First-principles data

* the reaction AlH3(N(CH3)3)* → AlH3* + N(CH3)3* on Al/Sc-terminated Al3Sc(111) precovered with 2.5 (MeCp) per nm², 2.03 nm² cell: rev-vdW-DF2 (remark: this method missed its lab check on clean surfaces' barriers; the surface itself rearranges; the layer rearranges into a higher form than its reference, and a lower one may exist; may include a further rebuilding of the surface; it binds differently on the clean surface; the clean surface's cell may differ in width) ETS(covered) − ETS(clean), both relative to the gas phase 0.53 eV
* the reaction SiH2I2* → SiHI2* + H* on Si-terminated CoSi2(111) precovered with 3.4 acac per nm², 1.49 nm² cell, acac: acetylacetonate: RPBE//rev-vdW-DF2 (remark: the layer has a lower arrangement that the search missed; the surface itself rearranges; counts from the reactant's rearranged layer; the top may be too high, as its layer is in a higher form than the reactant's; the clean surface's cell may differ in width; the clean surface's value is doubtful) ETS(covered) − ETS(clean), both relative to the gas phase 1.90 eV
* reaction Ru(C2H5)Cp(CO)2* → Ru(C2H5)Cp(CO)* + CO* on Ru(10-15) precovered with 8.9 O per nm², 1.69 nm² cell: rev-vdW-DF2 (remark: this method missed its lab check on clean surfaces' barriers; the layer has a lower arrangement that the search missed; the barrier may be too high, as the path starts above the reactants' lowest state; the layer rearranges into a higher form than its reference, and a lower one may exist; the search may have missed a lower arrangement of the layer; it binds differently on the clean surface) ETS(covered) − ETS(clean), both relative to the gas phase 1.95 eV
* elementary step MoCl5* → MoCl4* + Cl* on Si-covered Mo(321) with 5.4 preadsorbed Si atoms per nm², 1.11 nm² cell: RPBE//rev-vdW-DF2 (remark: the clean surface was searched harder than the layer; the clean surface's value is doubtful) ETS(covered) − ETS(clean), both relative to the gas phase 2.45 eV
* reaction Ir(EtCp)(cod)* → Ir(cyclo[C(CHCH3)CHCHCHCH])(cod)* + H* on Ir(211) precovered with 5.5 H per nm², 1.82 nm² cell, cod: 1,5-cyclooctadiene: RPBE//rev-vdW-DF2 (remark: the clean surface was searched harder than the layer) ETS(covered) − ETS(clean), both relative to the gas phase 1.48 eV
* RhH(CO)4* → Rh(CO)4* + H* on Rh(111) already carrying 6.0 × 10¹⁴ CO/cm², 1.01 nm² cell: r²SCAN+rVV10//rev-vdW-DF2 (remark: the same calculation in rev-vdW-DF2 missed its lab check on clean surfaces' barriers; the layer rearranges into a higher form than its reference, and a lower one may exist; the clean surface was searched harder than the layer; the slab's lower magnetic state isn't used; it binds differently on the clean surface; the clean surface's value is doubtful) ETS(covered) − ETS(clean), both relative to the gas phase 0.59 eV